Task: estimate the r2SCAN-L result for a neutral interstitial H atom (H_i) in La4AsTe7 in P-4m2, #115 (supercell size: 24 atoms).
Answer: density of electronic states g(E) within roughly 0.4 eV on either side of the Fermi level 0.253 states/eV per atom

Q: What does MACE-MPA-0 (machine-learned potential) give for the (100) surface plane of trirutile zinc tantalate (d_slab = 4.7 Å)?
A: The specific surface energy is 0.79 J/m².

Task: estimate the DFT (PBEsol) result for the (11-20) surface plane of Al2ScYN4 in R3m, #160 (d_slab = 6.2 Å).
Answer: conduction band minimum below the vacuum level 2.46 eV

Q: What does B1WC give for a Be atom occupying a Si lattice site (BeSi) (site 4 of 8) in 24R-silicon carbide in R3m, #160 (x_Be = 12.5%)?
A: The computed E_gap (HOMO-LUMO) is 0.000 eV.

Task: estimate the DFT (PBEsol) result for a neutral Ge vacancy in Ca3PdIn3Ge2 in P31m (27-atom cell, from the pure elements).
Answer: defect formation enthalpy ΔHf 1.20 eV

Q: What does PBEsol+D3(BJ) give for the (110) surface plane of CdMgSSe in P4/mmm, #123 (d_slab = 8.2 Å) (remark: doubtful: it includes the strain energy of another functional's geometry)?
A: The specific surface energy is 0.77 J/m².

Task: estimate the hybrid DFT (HSE06) result for Ta2WMo8 in C2/m.
Answer: density of electronic states g(E) within roughly 0.4 eV on either side of the Fermi level 0.387 states/eV per atom

Task: estimate the r2SCAN+D3(BJ) result for a Sn atom occupying an In lattice site (SnIn) (site 1 of 4) in In4Se3S in R3m, #160 (sublattice concentration 1/16).
Answer: lattice parameter along the a axis 3.999 Å, unit cell dimension c 50.23 Å, ⟨dNN⟩ (dopant site, 4-fold coordination) 2.761 Å and relative change in mean atomic volume 0.875 %